Calculated properties

crystal & case & theory & remark & result \\
\hline
amorphous-phase InGaZnO$_4$ & O atom (bonded to 1 In and 2 Ga; to 1 In, 2 Ga and 1 Zn without the defect; 2.48 Å from the defect) at an O vacancy (charge +2; the missing O was bonded to 2 In, 1 Ga and 1 Zn; nearest metals Zn at 2.5 Å, In at 2.5 Å, Ga at 2.7 Å, In at 2.8 Å and Zn at 3.1 Å) & HSE06 on r2SCAN geometries & such values missed their lab check; a learned potential made the glass & quadrupole coupling C_Q of ¹⁷O 6.40 MHz \\
silylation channel of the gas-phase RhCl3 + SiH4 reaction leading to Rh(SiH3)Cl2 + HCl & - & CCSD(T)//ωB97X-D3(BJ) & not checked against measurements; a ground state's spin is unsure; a large T1 diagnostic & reaction enthalpy at 298 K -94.0 kJ/mol \\
AlMeCl2 adsorbed on bare Co(0001) & coverage 1.19 per nm², reacted: split into AlCH3 (on Co) and 2 × Cl (on Co), 2 Al-Cl bonds opened & vdW-DF2 & - & shortest bond from adsorbate Al to surface Co 2.46 Å \\
In-Ga-Zn oxide (amorphous, 10:1:1 metal atomic ratio) & O atom (bonded to 2 In and 1 Zn at 1.94 to 2.07 Å), defect-free, quenched sample 3 & HSE06 on r2SCAN geometries & such values missed their lab check; a learned potential made the glass; the sign means little, as η is near 1 & quadrupole coupling C_Q of ¹⁷O 3.89 MHz \\
silicon vacancy close to the Si(001)/Si$_3$N$_4$ interface & 9.3 Å into the Si from interface 2, at a site bonded to 4 Si & HSE06 & one site in one model; a nearby site is lower; a lower state of another sort isn't counted; the defect moves or rebonds away from this site; this method missed its lab check & transition level above valence band of Si (0/-1) 0.70 eV; transition level below conduction band of Si (0/-1) 0.43 eV; transition level above valence band of amorphous Si3N4 (0/-1) 2.06 eV; transition level below conduction band of amorphous Si3N4 (0/-1) 2.38 eV; transition level above valence band of Si (-1/-2) 0.92 eV; transition level below conduction band of Si (-1/-2) 0.20 eV \\
e + BH$_2$F → F + BH$_2$+ + 2e (dissociative ionization, gas phase) & - & B2GP-PLYP-D3(BJ)//ωB97X-D3(BJ) & not checked against measurements & thermochemical threshold energy at 0 K 15.42 eV \\
H$_2$O$_2$ on a (2×2)-O overlayer at fcc hollows on Ir(111), θ_O = 1/4 ML & coverage 0.98 per nm², reacted: split into 2 × OH (on Ir), 1 O-O bond opened & vdW-DF2 & not checked against measurements; other products may be lower & reactive adsorption energy from the gas (negative if exothermic) -2.80 eV \\
N vacancy near the interface of a Si$_3$N$_4$ layer on the polar faces of GaN & 2.2 Å into the amorphous Si3N4 from interface 2, the N face, (000-1), of GaN against Si3N4, total charge +2, reaction: H in the N vacancy → the vacancy + H on a nearby anion & r²SCAN & one path at one site in one model; only H's modes are counted; not checked against measurements & zero-point correction to the forward barrier (with hydrogen) -0.074 eV; zero-point correction to the forward barrier (with deuterium) -0.052 eV; zero-point correction to the reverse barrier (with hydrogen) -0.152 eV; zero-point correction to the reverse barrier (with deuterium) -0.108 eV; zero-point correction to the reaction energy (with hydrogen) 0.079 eV; zero-point correction to the reaction energy (with deuterium) 0.056 eV \\
N2H4 adsorbed on fluorinated monoclinic HfO2(001), with 7.6 bridging F per nm² & coverage 0.95 per nm², intact & HSE06-D3//r2SCAN+rVV10 & not checked against measurements; one of several forms of this termination; the surface is metastable, as it has a lower form & adsorption energy (negative if bound) -2.03 eV \\
bare TiN(100) slab & bis(tert-butylimido)bis(dimethylamido)molybdenum adsorbed on a full inhibitor layer of aniline (bound by aniline → C6H6N* + ½ H2; 4.5 per nm²), 1.78 nm² cell & optB88-vdW//r2SCAN+rVV10 & not checked against measurements; its electronic state is in doubt & molecular adsorption energy (negative if bound) -0.94 eV \\
peroxide defect (q = +2) formed by hole self-trapping in amorphous In-Zn oxide with In:Zn = 1:3 & on atoms within a few Å of an O site at the top of the valence band, originally bonded to Zn at 1.93 Å, Zn at 1.96 Å, Zn at 1.97 Å, Zn at 2.01 Å & HISS & a learned potential made the glass; not checked against measurements, and a related check on crystals missed; one site in one model & transition level below conduction band (+2/0) 1.89 eV; transition level above valence band (+2/0) 0.97 eV \\
aqueous oxidation of the Si-Si bond of SiH2-Si on an edge of a ten-atom cage cut from silicon and capped with H, as on a (100) face (a cluster model of silicon) by peracetic acid & 3 further explicit waters, etchant at 1 mol/L, one-step oxidation & ωB97M-V/SMD//B3LYP-D4 & this method missed its lab check & electronic energy of the reactant complex relative to the separated reactants -31.1 kJ/mol; electronic energy of the transition state relative to the separated reactants (2 Si-O bonds form, Si-Si breaks, O-O breaks and H transfer) 70.5 kJ/mol; electronic energy of the product complex relative to the separated reactants -506.0 kJ/mol \\